DFT results

mBEEF run on orthorhombic SnC₆Si (space group Amm2), uniaxial strain ∥ [010]: -1% (remark: doubtful: the k-mesh, or the interpolation on it, may be too coarse) finished: 589 nm reflectivity = 16.64 %, index of refraction n for 589 nm light = 1.581, optical extinction coefficient at a wavelength of 589 nm = 0.962
HSE06+BSE run on cubic TlYbF₃ (space group Pm3̄m), using the CsYbF₃ cell parameters finished: 589 nm reflectivity = 9.567 %, index of refraction n for 589 nm light = 1.896